Calculated properties

LAK on r²SCAN geometries predicts that an O atom (bonded to 1 In and 2 Ga; 2.81 Å from the defect) at interstitial H (charge -1; as H on metal; nearest metals Ga at 1.5 Å, Ga at 2.5 Å, Zn at 2.8 Å, Ga at 3.3 Å and Ga at 3.4 Å) in low-density a-InGaZnO4 model with ρ = 5.53 g·cm⁻³ (remark: such values missed their lab check; a learned potential made the glass; usually not the lowest form at this charge; includes a lasting rearrangement of the glass) has an oxygen-17 quadrupolar coupling C_Q of 4.70 MHz.